rev-vdW-DF2 run on SnGeS2 (space group Pm) finished: ΔHf = -0.45 eV per atom
PET-OMAD-S (machine-learned potential) run on tetragonal MgTl2Se4 (magnesium thallium selenide) (space group No. 111) finished: ΔHf = -0.43 eV per atom
r2SCAN run on tetragonal Rh2AuGe (rhodium gold germanide) (space group No. 123) finished: ΔHf = -0.08 eV per atom
SCAN+rVV10 run on trigonal BaLaAl2Ge2 (barium lanthanum aluminum germanide) (space group No. 164) (remark: doubtful: it includes the strain energy of another functional's geometry) finished: ΔHf = -0.66 eV per atom
r2SCAN run on cubic Ba2BiTaO6 finished: ΔHf = -2.75 eV per atom
HSE06 run on rhombohedral VPdS2 (vanadium palladium sulfide) (space group No. 166) finished: ΔHf = -0.79 eV per atom
WC run on cubic Ni-Cu compound NiCu (space group No. 221) finished: ΔHf = 0.09 eV per atom
WC run on Ag2BaGeCl6 (space group R3) finished: ΔHf = -1.36 eV per atom
r2SCAN run on orthorhombic V-Cu-Ag compound V6CuAg3 (space group No. 38) finished: ΔHf = 0.16 eV per atom
HSE06 run on rhombohedral RaGa2H6 (radium gallium hydride) (space group No. 160) (remark: doubtful: it includes the strain energy of another functional's geometry) finished: ΔHf = -0.11 eV per atom
LDA run on orthorhombic In3GaAl2Sb6 (indium gallium aluminum antimonide) (space group No. 25) finished: ΔHf = -0.10 eV per atom
LDA run on monoclinic ordered CuBS1.5Se0.5 (space group No. 5) (remark: doubtful: it includes the strain energy of another functional's geometry) finished: ΔHf = -0.40 eV per atom
PBEsol run on tetragonal ordered CdSn0.5Ge0.5As2 (space group No. 121) finished: ΔHf = -0.03 eV per atom
PBEsol run on Fe4PdPt3 (space group C222) finished: ΔHf = -0.11 eV per atom
r2SCAN+SOC run on Ti6Zn2AlIn3 (space group I4mm) (remark: doubtful: it includes the strain energy of another functional's geometry) finished: ΔHf = -0.27 eV per atom
OFR2 run on tetragonal SrGaSi (strontium gallium silicide) (space group No. 109) (remark: doubtful: it includes the strain energy of another functional's geometry) finished: ΔHf = -0.49 eV per atom
PET-OMat-S (machine-learned potential) run on ErCoAg (space group Imma) finished: ΔHf = -0.08 eV per atom
r2SCAN run on monoclinic ScPS2 (space group No. 15) finished: ΔHf = -1.01 eV per atom
MACE-MPA-0+D3(BJ) (machine-learned potential) run on AsTaO4 (space group I41/a) finished: ΔHf = -2.14 eV per atom
LDA run on monoclinic Ni-Pd-Ag compound Ni3PdAg (space group No. 15) (remark: doubtful: it includes the strain energy of another functional's geometry) finished: ΔHf = 0.22 eV per atom
LDA run on PbGe4Si (space group P3m1) (remark: doubtful: it includes the strain energy of another functional's geometry) finished: ΔHf = 0.16 eV per atom
MACE-MPA-0 (machine-learned potential) run on rhombohedral ordered Sb1.5As2.5Ga (space group No. 160) finished: ΔHf = 0.01 eV per atom
PBEsol run on monoclinic ordered RbKSe0.25S0.75 (space group No. 6) finished: ΔHf = -1.07 eV per atom
MS-B86bl run on Zn2Si (space group Fm-3m) finished: ΔHf = 0.19 eV per atom